Simulation summary

Within DFT-r2SCAN, an isolated Al solute atom in ZrHf<sub>4</sub>C<sub>5</sub> (I4/m) is found to have an Al solution enthalpy of 1.90 eV, a heat of solution of aluminum at its solubility limit of 2.43 eV and a misfit volume of Al of -4.8 Å³.

The (111) facet of AuLi<sub>2</sub>Ge (F-43m) was studied in DFT-r2SCAN, where its surface energy per unit area equals 0.59 J/m2.

ZnCd<sub>2</sub>Te<sub>2</sub>Se (Cmc2<sub>1</sub>) was studied in DD-r²SCANH with spin-orbit coupling, where its excess of the smallest direct bandgap over the fundamental bandgap at the DD-r2SCANH level equals 0.00 eV.

Zn<sub>2</sub>MgS<sub>3</sub> (Cc) was studied in r²SCAN+rVV10, where its G-modulus equals 29 GPa and its E-modulus equals 76 GPa.